- MgNbRuIr (space group F-43m): TPSS formation energy -0.4 eV/atom
- Cu2WBr6 (space group R-3): DFT (PBEsol) (remark: doubtful: it includes the strain energy of another functional's geometry) formation energy -0.4 eV/atom
- ScTa2Ru3 (space group P4/mmm): r2SCAN meta-GGA formation energy -0.6 eV/atom
- Pb$_3$Ge$_5$ (space group Pmm2): HSE06 hybrid DFT formation energy 0.2 eV/atom
- Hf$_4$PtCu (space group P4/mmm): BLYP (remark: doubtful: it includes the strain energy of another functional's geometry) formation energy -0.5 eV/atom
- TaHfMo$_2$P$_4$ (space group Pmm2): DFT (PBEsol) formation energy -0.9 eV/atom
- CaZn$_5$Te$_6$ (space group P-31m): HSE06 hybrid DFT formation energy -0.5 eV/atom
- Sc3Ti3W2Zn4 (space group I4/mmm): r2SCAN meta-GGA formation energy -0.1 eV/atom
- Cs$_2$K$_2$ZnP$_2$ (space group R-3m): TPSS (remark: doubtful: it includes the strain energy of another functional's geometry) formation energy -0.4 eV/atom
- Ni$_2$PtAu$_9$ (space group C2/m): r2SCAN meta-GGA (remark: doubtful) formation energy 0.1 eV/atom
- HfMoSe3Te (space group P3m1): revTPSS (remark: doubtful: it includes the strain energy of another functional's geometry) formation energy -0.8 eV/atom
- V$_5$Ir (space group Cmmm): HSE06 hybrid DFT formation energy -0.4 eV/atom
- Sc$_3$AgGa$_5$ (space group P-62m): PET-OMat-S (machine-learned potential) formation energy -0.5 eV/atom
- Nb2VMo (space group Fm-3m): SevenNet-0 (machine-learned potential) formation energy -0.1 eV/atom
- Cu4Sb (space group I4/m): HSE06 hybrid DFT formation energy 0.0 eV/atom
- V$_3$Cu$_4$ (space group P6/mmm): DFT-LDA formation energy 0.2 eV/atom
- MgYSc$_2$O (space group P4/mmm): HSE06 hybrid DFT (remark: doubtful: it includes the strain energy of another functional's geometry) formation energy -1.2 eV/atom
- Mo$_4$C$_3$Si (space group Pmm2): DFT (PBEsol) formation energy 0.0 eV/atom
- Ca$_2$PdO$_4$ (space group Cmmm): r2SCAN meta-GGA formation energy -2.1 eV/atom
- TiZr2 (space group P6/mmm): r2SCAN+D3(BJ)-ATM formation energy 0.0 eV/atom
- LaPdAs (space group F-43m): DFT (PBEsol) formation energy -1.1 eV/atom
- Mn3Co4Ge (space group I4/mmm): PET-OMat-S (machine-learned potential) formation energy -0.2 eV/atom
- ZnTiIrGa (space group F-43m): TM formation energy -0.5 eV/atom
- Sc6Au4AlIn (space group I4/mmm): PET-OMat-S (machine-learned potential) formation energy -0.7 eV/atom
- Ge$_3$S$_2$Se (space group Immm): rSCAN formation energy -0.1 eV/atom
- PdNi$_2$AgCu$_2$ (space group Cmmm): DFT (PBEsol) formation energy 0.4 eV/atom
- ScZrRuAu (space group P4mm): MACE-MPA-0 (machine-learned potential) formation energy -0.7 eV/atom
- ZnCd$_3$SeTe$_3$ (space group R3m): SevenNet-0 (machine-learned potential) formation energy -0.5 eV/atom
- ZrRhPdAu (space group Pmmm): r2SCAN+SOC formation energy -0.8 eV/atom
- ScZrTi$_2$Sb$_2$ (space group I4mm): HSE06 hybrid DFT formation energy -0.8 eV/atom
- LuHBr2 (space group P63/mmc): BEEF-vdW formation energy -1.5 eV/atom
- CaGaSi (space group Imma): PET-OMAD-S (machine-learned potential) formation energy -0.4 eV/atom